| crystal | symmetry | system | functional | DOS near E<sub>F</sub> (about ±0.4 eV) [states/eV per atom] |
|---|---|---|---|---|
| V5Pd | C2/m | Ag substituting for Pd, 1 in 4 | DFT-HSE06 | 0.652 |